Computed values

step HCOOH* → HCOO* + H* on hfac-precovered Rh(111) (1.3 hfac/nm²), 1.57 nm² cell, hfac: hexafluoroacetylacetonate
functional: rev-vdW-DF2
remark: not checked against measurements
Δ_rE for separately adsorbed species: -0.58 eV